Simulation summary

Randomly placed Mo atoms on Al sites in Al in Fm-3m (5.8 per 100 lattice sites) was studied in GGA-PBEsol, where its typical nearest-neighbor distance d(Mo–Mo) equals 3.55 Å, its typical nearest-neighbor distance from Mo to Al equals 2.70 Å and its typical nearest-neighbor distance d(Al–Al) equals 2.77 Å.